Simulation summary

BaSiO3 in P212121 by HSE06 → formation energy per atom -3.09 eV per atom; vs measured: formation enthalpy = -1623.6 kJ/mol (298 K)
PbTe₂ in I4/mcm by r2SCAN+rVV10 → mean atomic volume 33.2 Å^3/atom
ZrRhGe(101) in Pnma by r²SCAN → E_vac − EF 3.74 eV
CuTaO₃ in R-3c by r²SCAN → mean atomic volume 11.0 Å^3/atom
B2 ScMg(100) in Pm-3m by r²SCAN → surface energy 1.12 J/m2
AlMoO₃ in P2₁/m by r2SCAN+U+rVV10 → bulk modulus 122 GPa
ZnGaSnSb₃ in C222₁ by r2SCAN+rVV10 → density ρ 5.68 g/cm3, E_hull (compound itself excluded from the hull) 3 meV atom⁻¹, cohesion energy 2.88 eV per atom
La₂Ir₂Sn in P4/mbm by r2SCAN+rVV10 → bulk modulus 95 GPa
Mg2ZrIr3 in P-3m1 by r²SCAN → magnetization M 0.00 Bohr magnetons per atom
Fe₂GeO₅ in P-1 by r2SCANh → theoretical electronic band gap 2.39 eV
CaZnPb(11-20) in P6₃mc by r²SCAN → E_vac − EF 3.66 eV
Sr₂IrO₅ in Pnma by r2SCAN+rVV10 → shear modulus G 59 GPa, elastic modulus 150 GPa